crystal, space group, system, functional, result
tin sesquiselenide (Sn2Se3), P-3m1, -, HSE06+D3(BJ), density of states within about 0.2 eV of the Fermi level 0.309 states/eV per atom
Ti-Cr-Ir compound Ti2CrIr, Fm-3m, "(110) face, 4.3 Å thick", DFT-r2SCAN, density of states within about 0.2 eV of the Fermi level 0.833 states/eV per atom; spin polarisation near the Fermi level -6.11 %; largest spin moment on one atom 3.599 μB
Mg-Ir-Zn compound Mg2Ir3Zn6, -, "(100)-oriented slab, ~9 Å thick, indexed on the ordered crystal's axes, outermost Mg replaced by Ca", DFT (LDA), density of states within about 0.2 eV of the Fermi level 0.503 states/eV per atom
NiAs-type NbS, P63/mmc, -, DFT-PBEsol, density of states within about 0.2 eV of the Fermi level 0.652 states/eV per atom; mean Fermi velocity 5.442 10⁵ m/s
Hf-Rh-Cu compound Hf3RhCu2, -, "(110)-oriented slab, ≈9-Å-thick layer, film plane {110} in the underlying cubic frame, outermost Cu exchanged for Au", vdW-DF3-opt1, density of states within about 0.2 eV of the Fermi level 0.894 states/eV per atom
CdCoOS, P4/nmm, -, DFT-HSE06, density of states within about 0.2 eV of the Fermi level 0.114 states/eV per atom; spin polarisation near the Fermi level 44.33 %; largest spin moment on one atom 2.472 μB
Y-Rh-Au compound YRhAu2, I4/mmm, "(100) face, 6.0 Å thick", DFT-HSE06, density of states within about 0.2 eV of the Fermi level 0.518 states/eV per atom
ScNiAl2, Cmcm, -, r2SCAN+rVV10, density of states within about 0.2 eV of the Fermi level 0.385 states/eV per atom
Ca-Ir-In-Sn compound Ca2Ir2InSn3, Cm, -, DFT-HSE06, density of states within about 0.2 eV of the Fermi level 0.314 states/eV per atom
barium lanthanum silicide (BaLaSi2), Cmcm, "(100) face, 6.8 Å thick", DFT-PBEsol, density of states within about 0.2 eV of the Fermi level 0.953 states/eV per atom
Ni-Ag-Sn-Bi compound Ni3AgSn2Bi, Cm, "(010) face, 10.4 Å thick", r2SCAN+rVV10, density of states within about 0.2 eV of the Fermi level 0.625 states/eV per atom
Nb2CSi(11-20) surface, P6_3/mmc, 8.0 Å thick, DFT-HSE06, density of states within about 0.2 eV of the Fermi level 0.346 states/eV per atom